Computed values

Zr<sub>3</sub>RuLiZn (space group No. 139) was studied in LDA (VWN) (remark: doubtful: it includes the strain energy of another functional's geometry), where its ΔE<sub>mix</sub> vs. P4/mmm Zr<sub>3</sub>RuZn<sub>2</sub> and P4/mmm Zr<sub>3</sub>RuLi<sub>2</sub> equals -41.06 meV/atom.